[r²SCAN] CCsN in Amm2, no. 38: D_calc = 3.437 g/cm³, ⟨dNN⟩ = 1.869 Å, lattice parameter a = 4.042 Å, b-axis lattice constant = 5.803 Å, c lattice constant = 6.548 Å, average first-shell bond length around the C site = 1.170 Å [measured: CCsN (cubic, Pm-3m): density = 3.34 g/cm³ (298 K)]
[GGA-PBEsol] Ag2AuSn in P3m1, no. 156, P = 8 GPa: electronic DOS in a window of about ±0.4 eV centered on the Fermi energy = 0.297 states/eV per atom
[LDA] BiFeO3 in R3c, no. 161: net spin moment = 0.53 μ_B/atom [measured: BiFeO3 (perovskite): saturation moment per atom = 0.01 μB (in a saturating field, 5 K, weak ferromagnetism of canted antiferromagnet, epitaxial film, SQUID magnetometry)]
[LDA] Co2Fe3 in Fmmm, no. 69 (remark: doubtful: it includes the strain energy of another functional's geometry): heat of formation = 0.07 eV atom⁻¹
[GGA-PBE] Ag4CuNiSb2 in Pmm2, no. 25: volume per atom = 17.9 Å^3/atom
[GGA-PBEsol] AlIn2O6Sc in P4/mmm, no. 123, at the lattice parameters of La2ScAlO6: electronic DOS in a window of about ±0.2 eV centered on the Fermi energy = 0.397 states/eV per atom
[PBE+D3(BJ)] PtS4Zr in P2/m, no. 10: B0 = 42 GPa
[GGA-PBE] GeNi4Si3 in Pm, no. 6, sheared by +1.5% between the [100] and [001] axes: electronic DOS in a window of about ±0.2 eV centered on the Fermi energy = 0.300 states/eV per atom, strain energy = 1.110 meV per atom, shearing stress (τ) = 1.867 GPa
[LDA] Au5Pt3 in P4mm, no. 99: calculated Eg = 0.00 eV
[GGA-PBEsol] O4RuTa in Cmmm, no. 65: net spin moment = 0.15 μ_B/atom
[rev-vdW-DF2] MoNbSSe3 in P3m1, no. 156: volume per atom = 20.8 Å^3/atom
[optB88-vdW] AgBr2In in P-3m1, no. 164, (0001) plane strained biaxially by +1.5%: volume per atom = 29.5 Å^3/atom
[GGA-PBE] BO3Sc in R-3c, no. 167, at the lattice parameters of AlBO3: electron band mass = 1.09 mₑ
[EAM (force field)] TaW3Mo2 in Cm, -3% uniaxial strain along [010]: strain energy = 15.31 meV per atom, uniaxial stress (+ tensile, − compressive) = -9.976 GPa
[GW (G0W0 from PBE)] SnGe3SSe3 in Pm, +2.4% uniaxial strain along [010]: calculated Eg (direct) = 1.074 eV
[GGA-PBEsol] Al4S2SeTe, two-dimensional crystal (remark: doubtful): conduction band minimum below the vacuum level = 3.98 eV